Calculated properties

[DFT-r2SCAN] Y3Rh2Sn3 (Cmcm): ħω_p (intraband, unscreened) = 2.93 eV, minimum Drude plasma frequency over polarization directions = 2.30 eV, lowest plasmon frequency = 14.14 eV, solar absorptivity of the opaque material = 49 %, VLT (10 nm film) = 30 %, width of the hyperbolic region = 0.00 eV
[DFT-r2SCAN] ZrMnRu2 (P4/mmm): ħω_p (intraband, unscreened) = 4.95 eV, minimum Drude plasma frequency over polarization directions = 4.80 eV, lowest plasmon frequency = 12.22 eV, solar absorptivity of the opaque material = 43 %, VLT (10 nm film) = 20 %, width of the hyperbolic region = 0.00 eV
[DFT-r2SCAN] MgZrPdAg (No. 216): ħω_p (intraband, unscreened) = 4.74 eV, lowest plasmon frequency = 12.05 eV, quasi-static Q_LSPR (−ε_1/ε_2) at 633 nm = 0.13, solar absorptivity of the opaque material = 42 %, VLT (10 nm film) = 36 %, average interband dielectric loss factor ε″ over the 800–2500 nm band = 26
[DFT-r2SCAN] Mg8IrCu2 (C2/m): ħω_p (intraband, unscreened) = 5.45 eV, minimum Drude plasma frequency over polarization directions = 4.63 eV, lowest plasmon frequency = 12.31 eV, quasi-static Q_LSPR (−ε_1/ε_2) at 633 nm = 0.68, solar absorptivity of the opaque material = 25 %, VLT (10 nm film) = 23 %